Computed values

NiF3 (R-3) by LDA => largest local spin magnetic moment μ_spin 1.214 μ_B
HfPdCu (I4mm, #107) by r²SCAN+D3(BJ)-ATM => E_f -0.54 eV atom⁻¹
C6H2Br2N2O (P212121), at 2 GPa by r²SCAN+rVV10 => conduction-band effective mass 3.37 m₀
TiHfZrTaSe8 (Cm, #8), under 2 GPa by r²SCAN+D3(BJ) => lattice constant a 13.52 angstrom, unit-cell edge length b 3.600 angstrom, c-axis lattice parameter 12.51 angstrom, volumetric mass density 6.972 g/cc, nearest-neighbor distance averaged over all atoms 2.581 angstrom, shortest Hf–neighbor distance in the first coordination shell 2.599 angstrom
In3Ga4P6As (R3m, #160), biaxially strained by +3% in the (0001) plane by GFN1-xTB (tight binding) => total energy per atom referenced to zero strain 16.87 meV/atom, direction-averaged in-plane stress σip (positive for tension) 3.627 GPa
parawollastonite-type cadmium metasilicate, ε_[010] = -1%, uniaxial by HSE06 => conduction-band effective mass 0.39 m₀
Ta4RuCo7 (P2/m, #10) by r²SCAN => magnetic moment per atom 0.92 Bohr magnetons per atom
BaMnWO6 (P312, #149) by vdW-DF-C09 (remark: doubtful: it includes the strain energy of another functional's geometry) => E_f -2.55 eV atom⁻¹